First-principles data

Nb2As2P [Cm]
functional: PET-OMat-S (machine-learned potential)
Hill shear modulus: 69.88 GPa
isotropic Young's modulus in the Voigt–Reuss–Hill (VRH) scheme: 176.2 GPa
ν$_{H}$: 0.261
polycrystalline P-wave velocity: 5.718 km s⁻¹
S-wave velocity of the polycrystalline material: 3.252 km s⁻¹
Debye temperature from elastic constants: 407.4 K

BaWO4 [I41/amd]
functional: vdW-DF2
Hill shear modulus: 13.44 GPa
isotropic Young's modulus in the Voigt–Reuss–Hill (VRH) scheme: 37.23 GPa
c$_{11}$: 101.2 GPa
c$_{12}$: 17.92 GPa
c$_{13}$: 33.03 GPa

Zr$_{4}$HfC$_{4}$ [I4/m, #87]
functional: PET-OMAD-S (machine-learned potential)
Hill shear modulus: 122.3 GPa
isotropic Young's modulus in the Voigt–Reuss–Hill (VRH) scheme: 297.3 GPa
c$_{11}$: 349.2 GPa
c$_{12}$: 77.23 GPa
c$_{13}$: 79.30 GPa
c$_{33}$: 401.6 GPa

CoNi$_{7}$Si$_{2}$ [I4/mmm, #139]
functional: MACE-MPA-0 (machine-learned potential)
remark: not the ground state
Hill shear modulus: 61.94 GPa
isotropic Young's modulus in the Voigt–Reuss–Hill (VRH) scheme: 166.3 GPa
c$_{11}$: 244.5 GPa
c$_{12}$: 125.0 GPa
c$_{13}$: 155.9 GPa
c$_{33}$: 220.1 GPa

LuZrSbO$_{6}$ [P312, #149]
functional: SevenNet-l3i5 (machine-learned potential)
Hill shear modulus: 69.81 GPa
isotropic Young's modulus in the Voigt–Reuss–Hill (VRH) scheme: 180.7 GPa
c$_{11}$: 284.7 GPa
c$_{12}$: 135.2 GPa
c$_{13}$: 100.2 GPa
c$_{33}$: 157.2 GPa

RbAgC$_{2}$ [P4/mmm, #123]
functional: r2SCAN
Hill shear modulus: 13.69 GPa
isotropic Young's modulus in the Voigt–Reuss–Hill (VRH) scheme: 35.56 GPa
c$_{11}$: 26.29 GPa
c$_{12}$: 14.79 GPa
c$_{13}$: 1.42 GPa

Ir$_{2}$B$_{3}$ [P6$_{3}$/mmc, #194], fixed Co$_{2}$B$_{3}$ cell
functional: MACE-MPA-0 (machine-learned potential)
remark: doubtful: it relaxed to a cell whose proportions differ from the given one's by over 8%
Hill shear modulus: 306.8 GPa
isotropic Young's modulus in the Voigt–Reuss–Hill (VRH) scheme: 813.4 GPa
c$_{11}$: 1011 GPa
c$_{12}$: 523.5 GPa
c$_{13}$: 614.7 GPa
c$_{33}$: 1727 GPa

TiCr$_{4}$Mo$_{2}$ [R$\bar{3}$m, #166]
functional: MACE-MPA-0 (machine-learned potential)
Hill shear modulus: 78.66 GPa
isotropic Young's modulus in the Voigt–Reuss–Hill (VRH) scheme: 212.2 GPa
c$_{11}$: 338.3 GPa
c$_{12}$: 178.9 GPa
c$_{13}$: 193.5 GPa
c$_{33}$: 296.0 GPa

ordered Pb$_{2}$SnS$_{1.5}$Se$_{1.5}$ [Cm, #8]
functional: PBEsol
Hill shear modulus: 28.06 GPa
isotropic Young's modulus in the Voigt–Reuss–Hill (VRH) scheme: 70.80 GPa
ν$_{H}$: 0.262
polycrystalline P-wave velocity: 3.446 km s⁻¹
S-wave velocity of the polycrystalline material: 1.958 km s⁻¹

Eu4MgIn3 [R-3m]
functional: PET-OMat-S (machine-learned potential)
Hill shear modulus: 15.54 GPa
isotropic Young's modulus in the Voigt–Reuss–Hill (VRH) scheme: 39.89 GPa
c$_{11}$: 63.50 GPa
c$_{12}$: 18.59 GPa
c$_{13}$: 9.67 GPa
c$_{33}$: 73.48 GPa

CrMnNi6 [P4/mmm]
functional: PET-OMat-S (machine-learned potential)
Hill shear modulus: 95.83 GPa
isotropic Young's modulus in the Voigt–Reuss–Hill (VRH) scheme: 244.6 GPa
c$_{11}$: 260.2 GPa
c$_{12}$: 144.1 GPa
c$_{13}$: 142.2 GPa
c$_{33}$: 262.3 GPa

Ta$_{5}$Sn$_{2}$C$_{3}$ [R$\bar{3}$m, #166]
functional: PET-OMat-S (machine-learned potential)
Hill shear modulus: 86.32 GPa
isotropic Young's modulus in the Voigt–Reuss–Hill (VRH) scheme: 224.0 GPa
c$_{11}$: 280.4 GPa
c$_{12}$: 100.2 GPa
c$_{13}$: 152.9 GPa
c$_{33}$: 296.9 GPa

Sr$_{2}$ZnPAs [Cmc2$_{1}$, #36]
functional: PBEsol
Hill shear modulus: 30.35 GPa
isotropic Young's modulus in the Voigt–Reuss–Hill (VRH) scheme: 75.69 GPa
ν$_{H}$: 0.247
polycrystalline P-wave velocity: 4.469 km s⁻¹
S-wave velocity of the polycrystalline material: 2.591 km s⁻¹

TeBiCl [P3m1, #156]
functional: PBEsol+D3
remark: doubtful: it relaxed to a cell whose proportions differ from the given one's by over 8%
Hill shear modulus: 18.29 GPa
isotropic Young's modulus in the Voigt–Reuss–Hill (VRH) scheme: 46.92 GPa
c$_{11}$: 72.28 GPa
c$_{12}$: 21.97 GPa
c$_{13}$: 27.15 GPa

BaPbTa$_{2}$O$_{6}$ [P4/mmm, #123]
functional: MACE-MPA-0 (machine-learned potential)
Hill shear modulus: 66.74 GPa
isotropic Young's modulus in the Voigt–Reuss–Hill (VRH) scheme: 177.2 GPa
c$_{11}$: 295.9 GPa
c$_{12}$: 109.9 GPa
c$_{13}$: 108.3 GPa
c$_{33}$: 292.7 GPa

MoBaPO6 [P312]
functional: PET-OMat-S (machine-learned potential)
Hill shear modulus: 49.17 GPa
isotropic Young's modulus in the Voigt–Reuss–Hill (VRH) scheme: 127.8 GPa
c$_{11}$: 238.0 GPa
c$_{12}$: 135.9 GPa
c$_{13}$: 24.07 GPa
c$_{33}$: 165.7 GPa

W4Ag [I4/m]
functional: SevenNet-l3i5 (machine-learned potential)
Hill shear modulus: 71.74 GPa
isotropic Young's modulus in the Voigt–Reuss–Hill (VRH) scheme: 196.5 GPa
c$_{11}$: 372.4 GPa
c$_{12}$: 166.3 GPa
c$_{13}$: 217.7 GPa
c$_{33}$: 309.9 GPa

NbCoSi [F$\bar{4}$3m, #216]
functional: SevenNet-l3i5 (machine-learned potential)
Hill shear modulus: 33.88 GPa
isotropic Young's modulus in the Voigt–Reuss–Hill (VRH) scheme: 95.67 GPa
c$_{11}$: 241.0 GPa
c$_{12}$: 150.5 GPa
c$_{44}$: 27.89 GPa
ν$_{H}$: 0.412

MnFe$_{7}$ [I4/mmm, #139]
functional: PET-OMat-S (machine-learned potential)
Hill shear modulus: 82.21 GPa
isotropic Young's modulus in the Voigt–Reuss–Hill (VRH) scheme: 207.9 GPa
c$_{11}$: 269.4 GPa
c$_{12}$: 62.27 GPa
c$_{13}$: 109.5 GPa
c$_{33}$: 223.8 GPa

ordered Hf$_{3}$Al$_{0.5}$Ga$_{0.5}$ [P$\bar{6}$m2, #187]
functional: SevenNet-0 (machine-learned potential)
Hill shear modulus: 11.06 GPa
isotropic Young's modulus in the Voigt–Reuss–Hill (VRH) scheme: 32.15 GPa
ν$_{H}$: 0.453
polycrystalline P-wave velocity: 3.293 km s⁻¹
S-wave velocity of the polycrystalline material: 0.963 km s⁻¹
Debye temperature from elastic constants: 119.8 K

Mg4AlGaO7 [P63/mmc]
functional: SevenNet-0 (machine-learned potential)
Hill shear modulus: 47.63 GPa
isotropic Young's modulus in the Voigt–Reuss–Hill (VRH) scheme: 128.5 GPa
c$_{11}$: 204.7 GPa
c$_{12}$: 140.6 GPa
c$_{13}$: 81.20 GPa
c$_{33}$: 258.1 GPa

Sr$_{2}$TiPtO$_{6}$ [P4/mbm, #127]
functional: MACE-MPA-0 (machine-learned potential)
Hill shear modulus: 68.01 GPa
isotropic Young's modulus in the Voigt–Reuss–Hill (VRH) scheme: 178.6 GPa
maximum phonon frequency at Γ (simulation cell): 760.2 cm^-1
energy relative to the ordered I4/m structure: 13.60 meV atom⁻¹
ν$_{H}$: 0.313
polycrystalline P-wave velocity: 6.052 km s⁻¹

Zr5TaGe4 [P4/m]
functional: PET-OMAD-S (machine-learned potential)
Hill shear modulus: 73.89 GPa
isotropic Young's modulus in the Voigt–Reuss–Hill (VRH) scheme: 185.7 GPa
c$_{11}$: 236.4 GPa
c$_{12}$: 78.34 GPa
c$_{13}$: 87.69 GPa
c$_{33}$: 172.0 GPa

InGa$_{5}$Te$_{3}$Se$_{3}$ [Cm, #8]
functional: PET-OMat-S+D3(BJ) (machine-learned potential)
Hill shear modulus: 15.64 GPa
isotropic Young's modulus in the Voigt–Reuss–Hill (VRH) scheme: 38.90 GPa
ν$_{H}$: 0.243

ScGaGe [Cmcm], on the lattice of ScSiGe
functional: PET-OMat-S (machine-learned potential)
Hill shear modulus: 32.42 GPa
isotropic Young's modulus in the Voigt–Reuss–Hill (VRH) scheme: 86.86 GPa
ν$_{H}$: 0.340
polycrystalline P-wave velocity: 4.793 km s⁻¹
S-wave velocity of the polycrystalline material: 2.362 km s⁻¹
Debye temperature from elastic constants: 302.1 K

SrCaCuN [Cmcm, #63]
functional: SevenNet-l3i5 (machine-learned potential)
Hill shear modulus: 22.78 GPa
isotropic Young's modulus in the Voigt–Reuss–Hill (VRH) scheme: 57.81 GPa
ν$_{H}$: 0.269
polycrystalline P-wave velocity: 4.317 km s⁻¹
S-wave velocity of the polycrystalline material: 2.427 km s⁻¹
Debye temperature from elastic constants: 286.8 K

BaPbTe2 [P4/mmm]
functional: r2SCAN
Hill shear modulus: 18.52 GPa
isotropic Young's modulus in the Voigt–Reuss–Hill (VRH) scheme: 47.21 GPa
c$_{11}$: 61.03 GPa
c$_{12}$: 35.24 GPa
c$_{13}$: 9.50 GPa

CsPH [P1]
functional: PBEsol
Hill shear modulus: 2.87 GPa
isotropic Young's modulus in the Voigt–Reuss–Hill (VRH) scheme: 7.87 GPa
ν$_{H}$: 0.371
polycrystalline P-wave velocity: 2.175 km s⁻¹
S-wave velocity of the polycrystalline material: 0.985 km s⁻¹

Ca$_{3}$GeO$_{5}$ [P$\bar{4}$3m, #215]
functional: MACE-MPA-0 (machine-learned potential)
Hill shear modulus: 23.41 GPa
isotropic Young's modulus in the Voigt–Reuss–Hill (VRH) scheme: 64.94 GPa
c$_{11}$: 121.3 GPa
c$_{12}$: 83.44 GPa
c$_{44}$: 26.96 GPa
ν$_{H}$: 0.387

ScTl3C3 [P63/mmc]
functional: PET-OMat-S (machine-learned potential)
Hill shear modulus: 36.74 GPa
isotropic Young's modulus in the Voigt–Reuss–Hill (VRH) scheme: 96.08 GPa
c$_{11}$: 174.9 GPa
c$_{12}$: 85.20 GPa
c$_{13}$: 44.52 GPa
c$_{33}$: 99.03 GPa

NbW$_{4}$Mo$_{5}$ [P4/mmm, #123]
functional: r2SCAN
Hill shear modulus: 135.9 GPa
isotropic Young's modulus in the Voigt–Reuss–Hill (VRH) scheme: 351.2 GPa
c$_{11}$: 517.0 GPa
c$_{12}$: 162.2 GPa
c$_{13}$: 167.0 GPa
c$_{33}$: 507.6 GPa

Sr$_{2}$ZrSnO$_{6}$ [C2/m, #12], fixed Sr$_{2}$ZrTiO$_{6}$ cell
functional: PBEsol
Hill shear modulus: 72.71 GPa
isotropic Young's modulus in the Voigt–Reuss–Hill (VRH) scheme: 194.7 GPa
ν$_{H}$: 0.339
polycrystalline P-wave velocity: 6.898 km s⁻¹
S-wave velocity of the polycrystalline material: 3.403 km s⁻¹